Computed values

Sc3ZrNi4 in No. 166 by r2SCAN -> mean Bader basin volume (Sc) 10.9 Å³, mean Bader basin volume (Zr) 14.3 Å³, mean Bader basin volume (Ni) 19.9 Å³
Ba3GaSb3 in No. 64 by r2SCAN+rVV10 -> mean Bader basin volume (Ba) 31.0 Å³, mean Bader basin volume (Ga) 18.9 Å³, mean Bader basin volume (Sb) 52.0 Å³
Cs4Au3As in No. 25 by r2SCAN -> mean Bader basin volume (Cs) 41.7 Å³, mean Bader basin volume (Au) 39.1 Å³, mean Bader basin volume (As) 38.0 Å³
ThPtAl in No. 189 by r2SCAN -> mean Bader basin volume (Th) 21.8 Å³, mean Bader basin volume (Pt) 30.3 Å³, mean Bader basin volume (Al) 12.0 Å³
La3Ni6Zn5 in No. 71 by r2SCAN -> mean Bader basin volume (La) 21.3 Å³, mean Bader basin volume (Ni) 14.8 Å³, mean Bader basin volume (Zn) 16.7 Å³
CsSrVI6 in No. 5 by r2SCAN+U+rVV10 -> mean Bader basin volume (Cs) 41.1 Å³, mean Bader basin volume (Sr) 20.6 Å³, mean Bader basin volume (V) 11.8 Å³, mean Bader basin volume (I) 54.2 Å³
RbHg2InI4 in No. 1 by r2SCAN+rVV10 -> mean Bader basin volume (Rb) 30.4 Å³, mean Bader basin volume (Hg) 41.9 Å³, mean Bader basin volume (In) 21.0 Å³, mean Bader basin volume (I) 49.7 Å³
Eu2GaO3F in No. 129 by r2SCAN -> mean Bader basin volume (Eu) 17.8 Å³, mean Bader basin volume (Ga) 7.2 Å³, mean Bader basin volume (O) 12.6 Å³, mean Bader basin volume (F) 14.8 Å³
Y4InCBi in Cmcm by r2SCAN -> mean Bader basin volume (Y) 17.7 Å³, mean Bader basin volume (In) 48.4 Å³, mean Bader basin volume (C) 18.7 Å³, mean Bader basin volume (Bi) 48.1 Å³
La8Sn3Te4S in No. 166 by r2SCAN+rVV10 -> mean Bader basin volume (La) 24.8 Å³, mean Bader basin volume (Sn) 43.7 Å³, mean Bader basin volume (Te) 43.6 Å³, mean Bader basin volume (S) 33.2 Å³
CsRbTl2Cl4 in No. 10 by r2SCAN+rVV10 -> mean Bader basin volume (Cs) 37.9 Å³, mean Bader basin volume (Rb) 29.2 Å³, mean Bader basin volume (Tl) 33.4 Å³, mean Bader basin volume (Cl) 36.1 Å³
tetragonal rutile SnO2 by r2SCAN -> mean Bader basin volume (Sn) 9.9 Å³, mean Bader basin volume (O) 13.2 Å³
Sr2ErCu2GaO7 in No. 46 by r2SCAN+U -> mean Bader basin volume (Sr) 16.3 Å³, mean Bader basin volume (Er) 12.1 Å³, mean Bader basin volume (Cu) 9.6 Å³, mean Bader basin volume (Ga) 9.6 Å³, mean Bader basin volume (O) 13.4 Å³
Fr4As2S5 in No. 8 by r2SCAN+rVV10 -> mean Bader basin volume (Fr) 43.3 Å³, mean Bader basin volume (As) 26.7 Å³, mean Bader basin volume (S) 35.6 Å³
SrMg2Au2 in P4/mmm by r2SCAN -> mean Bader basin volume (Sr) 19.8 Å³, mean Bader basin volume (Mg) 9.8 Å³, mean Bader basin volume (Au) 39.6 Å³
SrScS2F in No. 123 by r2SCAN -> mean Bader basin volume (Sr) 19.8 Å³, mean Bader basin volume (Sc) 9.1 Å³, mean Bader basin volume (S) 30.2 Å³, mean Bader basin volume (F) 14.1 Å³
NbTe5 in No. 63 by r2SCAN+rVV10 -> mean Bader basin volume (Nb) 15.2 Å³, mean Bader basin volume (Te) 35.2 Å³
Cd(VO)2(PO4)2 in No. 14 by r2SCAN+U -> mean Bader basin volume (Cd) 15.4 Å³, mean Bader basin volume (V) 7.3 Å³, mean Bader basin volume (P) 2.7 Å³, mean Bader basin volume (O) 14.1 Å³
Cs2SnSe4 in No. 12 by r2SCAN+rVV10 -> mean Bader basin volume (Cs) 39.9 Å³, mean Bader basin volume (Sn) 21.5 Å³, mean Bader basin volume (Se) 39.7 Å³
SrAu2Sb2 in No. 129 by r2SCAN+rVV10 -> mean Bader basin volume (Sr) 20.5 Å³, mean Bader basin volume (Au) 26.6 Å³, mean Bader basin volume (Sb) 26.8 Å³
LiTlAg2Br6 in No. 146 by r2SCAN+rVV10 -> mean Bader basin volume (Li) 4.0 Å³, mean Bader basin volume (Tl) 19.8 Å³, mean Bader basin volume (Ag) 20.5 Å³, mean Bader basin volume (Br) 33.8 Å³
ordered Ba0.8Sr0.2F2 in No. 87 by r2SCAN -> mean Bader basin volume (Ba) 24.0 Å³, mean Bader basin volume (Sr) 17.1 Å³, mean Bader basin volume (F) 16.4 Å³
Rb3PaF8 in No. 139 by r2SCAN -> mean Bader basin volume (Rb) 25.4 Å³, mean Bader basin volume (Pa) 14.9 Å³, mean Bader basin volume (F) 15.9 Å³
La6Ge2TeSe3 in No. 12 by r2SCAN+rVV10 -> mean Bader basin volume (La) 23.9 Å³, mean Bader basin volume (Ge) 36.8 Å³, mean Bader basin volume (Te) 40.4 Å³, mean Bader basin volume (Se) 34.7 Å³
La2Pd5Cu5 in Pmmm by r2SCAN -> mean Bader basin volume (La) 21.2 Å³, mean Bader basin volume (Pd) 18.8 Å³, mean Bader basin volume (Cu) 13.2 Å³
CaGaAs in No. 63 by r2SCAN -> mean Bader basin volume (Ca) 14.3 Å³, mean Bader basin volume (Ga) 20.7 Å³, mean Bader basin volume (As) 35.6 Å³
La2Y3Rh2 in No. 12 by r2SCAN -> mean Bader basin volume (La) 30.2 Å³, mean Bader basin volume (Y) 23.0 Å³, mean Bader basin volume (Rh) 34.2 Å³
Mg2Au6ZnAl in No. 2 by r2SCAN -> mean Bader basin volume (Mg) 5.5 Å³, mean Bader basin volume (Au) 22.8 Å³, mean Bader basin volume (Zn) 14.0 Å³, mean Bader basin volume (Al) 7.5 Å³
WPt9In2 in No. 123 by r2SCAN -> mean Bader basin volume (W) 12.5 Å³, mean Bader basin volume (Pt) 16.9 Å³, mean Bader basin volume (In) 13.0 Å³
SrInUBr6 in P-31c by r2SCAN+U -> mean Bader basin volume (Sr) 19.9 Å³, mean Bader basin volume (In) 34.0 Å³, mean Bader basin volume (U) 23.0 Å³, mean Bader basin volume (Br) 45.0 Å³
Y6SnSb2 in No. 189 by r2SCAN+rVV10 -> mean Bader basin volume (Y) 20.9 Å³, mean Bader basin volume (Sn) 43.2 Å³, mean Bader basin volume (Sb) 43.6 Å³
beta-Cu2P2O7 by r2SCAN -> mean Bader basin volume (Cu) 10.2 Å³, mean Bader basin volume (P) 2.7 Å³, mean Bader basin volume (O) 13.6 Å³